Within WC, ordered AuZn0.5Cd0.5 [P2/m] (remark: doubtful: it includes the strain energy of another functional's geometry) is found to have a mixing energy relative to AuCd and AuZn in the R-3m structure of 26.93 meV per atom.